Computed values

Nb2CSe2 (space group P-3m1) / r2SCAN+D3(BJ) / unit cell dimension a: 3.318 Å / unit-cell edge length c: 9.018 Å / density ρ: 6.871 g/cm^3 / ⟨d_NN⟩: 2.391 Å / minimum nearest-neighbour distance for Nb: 2.239 Å
yttrium oxytelluride (space group I4/mmm), (110) in-plane biaxial strain of -1% / r2SCAN meta-GGA / unit cell dimension a: 3.915 Å / unit-cell edge length c: 12.34 Å / density ρ: 5.926 g/cm^3 / ⟨d_NN⟩: 2.468 Å / minimum first-shell coordination distance d_min of Y: 2.234 Å / longest Y bond length in the first coordination shell: 2.234 Å